Calculated properties

Compound & Space group & Theory & Result & experimental value \\
\hline
MgZn5O6 & P31m & rigid-ion Morse (force field) & G_Hill 37.52 GPa; Hill Young's modulus EH 103.6 GPa; elastic constant C11 205.3 GPa; elastic constant C12 135.4 GPa; elastic constant C13 117.5 GPa; elastic constant C33 167.2 GPa & - \\
L10 CuNi & - & DFT-PBEsol & G_Hill 71.61 GPa; Hill Young's modulus EH 192.1 GPa; mixing enthalpy (reference states: Cu and Ni, both in space group Fm-3m) 46.52 meV per atom; Poisson's ratio νH in the Hill approximation 0.341; polycrystalline longitudinal elastic wave velocity vl 5.610 km s⁻¹; shear sound speed (polycrystalline) 2.757 km s⁻¹ & Cu0.5Ni0.5 (alloy, Fm-3m): Young's modulus 200 GPa (film, homogeneous annealed foil, (111) texture, in-plane, microtensile test) \\